Computed values

compound & space group & method & result \\
\hline
orthorhombic BeMgSe$_{2}$ & Pmn2$_{1}$ & r2SCAN+rVV10 & density 4.24 g/cm³; energy above competing phases 27 meV/atom; cohesive energy 3.96 eV/atom \\
rhombohedral CoMgP$_{4}$W$_{2}$ & R-3m & r2SCAN+rVV10 & density 8.20 g/cm³; energy above competing phases 51 meV/atom; cohesive energy 5.23 eV/atom; states at Fermi level 0.41 per eV per atom \\
ZnNi2GeO5 & R-3m & r2SCAN+U & density 6.19 g/cm³; energy above competing phases 37 meV/atom \\
BeSi2Sb2 & Pmma & r2SCAN+rVV10 & density 4.42 g/cm³; energy above competing phases 46 meV/atom; cohesive energy 3.78 eV/atom; states at Fermi level 0.07 per eV per atom \\
SrMgIn2O5 & Pnnm & r²SCAN & density 6.13 g/cm³; energy above competing phases 81 meV/atom; cohesive energy 4.82 eV/atom \\
NaNdMnWO6 & P21 & r²SCAN & density 6.82 g/cm³; energy above competing phases -21 meV/atom \\
orthorhombic AuPdPt$_{2}$ & Pmmn & r²SCAN & density 18.35 g/cm³; energy above competing phases 26 meV/atom; cohesive energy 4.75 eV/atom; states at Fermi level 1.27 per eV per atom \\
monoclinic AuGeNbO$_{5}$ & P2$_{1}$/c & r2SCAN+rVV10 & density 6.94 g/cm³; energy above competing phases 80 meV/atom; cohesive energy 5.55 eV/atom \\